Q: What does r2SCAN+U give for Sr2CaMn6O9 [Immm]?
A: The ΔH_f is -2.32 eV per atom.

Task: estimate the HSE result for BiDyNdO4Br [P4mm, no. 99].
Answer: ΔH_f -2.67 eV per atom

Q: What does r2SCAN+U give for DyMoO3 (dysprosium molybdenum oxide) [Pnma, no. 62]?
A: The ΔH_f is -2.99 eV per atom.

Task: estimate the r²SCAN result for intermetallic CdIn [I41/a, no. 88].
Answer: ΔH_f 0.04 eV per atom